First-principles data

At the r2SCAN meta-GGA level, Y₄CN (No. 74) shows a specific surface energy of the easiest face in its most favourable termination of 1.08 J/m^2 and a work function ϕ of the energetically favoured termination of the easiest-to-form crystal face of 3.84 eV.